Crystal  Space group  Case  Functional  Remark  Result
ordered Mg0.75Zn0.25O  Pm-3m  +2.25% shear, axes [001] and [110]  HSEsol  -  calculated smallest direct gap 5.075 eV
VPtSi  F-43m  -  GGA-PBEsol  -  density of states within about 0.2 eV of the Fermi level 0.797 states/eV per atom; mean Fermi velocity 1.729 10⁵ m/s; spin polarisation near the Fermi level 94.57 %; largest spin moment on one atom 1.005 μB; Drude plasma energy (mean over directions) 2.231 eV; resistivity times mean free path, ρλ (mean over directions) 19.95 10⁻¹⁶ Ω m²
Ag2PbSnTe4  I-4  -  GGA-PBEsol  -  volume 35.6 Å³/atom
Mn3Al  I4/mmm  on the lattice of Mn3Ga  GGA-PBEsol  -  density of states within about 0.2 eV of the Fermi level 0.977 states/eV per atom; mean Fermi velocity 2.581 10⁵ m/s; spin polarisation near the Fermi level -46.25 %; largest spin moment on one atom 2.385 μB
NbRuRhCo  Pmmm  +4.5% (001) biaxial strain  PET-OMat-S (machine-learned potential)  -  volume 14.6 Å³/atom
ZrSnSe4  -  sheet  SCAN  doubtful  work function 6.16 eV
KTiH3  Pm-3m  -  r2SCAN meta-GGA  not the ground state; doubtful: it includes the strain energy of another functional's geometry  energy of formation -0.17 eV/atom
CoNiCu2  Pmm2  -  GGA-PBEsol  doubtful: it includes the strain energy of another functional's geometry  energy of formation 0.07 eV/atom
CuAu  Pm-3m  -  GGA-PBEsol  -  density of states within about 0.2 eV of the Fermi level 0.289 states/eV per atom; mean Fermi velocity 12.43 10⁵ m/s
SbGaP2  P-4m2  -  GGA-PBE  -  density of states within about 0.2 eV of the Fermi level 0.446 states/eV per atom; mean Fermi velocity 5.191 10⁵ m/s
HgSbTe2  P-6m2  -  SevenNet-0 (machine-learned potential)  without LO-TO splitting  top optical phonon 86 cm-1
FePI  Pmn21  -  GGA-PBEsol  -  volume 17.7 Å³/atom
Ti8CN7  Cmmm  +2% (001) biaxial strain  PET-OMat-S (machine-learned potential)  -  energy relative to the unstrained cell 13.16 meV/atom; mean in-plane stress, positive in tension 10.33 GPa
ordered Hf0.5Zr0.5O2  P21/c  -  GGA-PBEsol  -  calculated smallest direct gap 3.675 eV
YAl4BN6  P3m1  -  GGA-PBE  -  lattice constant a 3.150 Å; lattice constant c 15.41 Å; density 3.657 g/cm³; mean distance to the nearest neighbour 1.854 Å; shortest distance from B to its first shell of neighbours 1.504 Å; longest distance from B to its first shell of neighbours 1.504 Å
La2TiFeO6  P4/mmm  under 5 GPa pressure  GGA-PBE  doubtful  largest spin moment on one atom 1.440 μB